DFT results

DFT (PBEsol) predicts that a single W adatom on Si(111), with one CH3 on each top Si atom (unreacted with the surface) (remark: the same calculation in r2SCAN+rVV10 missed its lab check; rests on an intact structure that is metastable against reacting with the surface) has an adatom adsorption energy vs. free atom, sign chosen so that positive means bound of 0.21 eV.
RPBE gives a single Ru adatom on TiN(111), with a full layer of O in the places of the next N, and H on one O in three (unreacted with the surface) (remark: the same calculation in r2SCAN+rVV10 missed its lab check; rests on an intact structure that is metastable against reacting with the surface; an idealized termination) an adatom adsorption energy vs. free atom, sign chosen so that positive means bound of 1.03 eV.